According to MACE-MPA-0 (machine-learned potential), trigonal SnAu2Bi2 [P3m1, No. 156] (remark: doubtful: it relaxed to a cell whose proportions differ from the given one's by over 8%) has an elastic constant C11 of 47.59 GPa, an elastic constant C12 of 43.24 GPa, an elastic constant C13 of 37.66 GPa, an elastic constant C33 of 49.80 GPa and an elastic constant C44 of 14.36 GPa.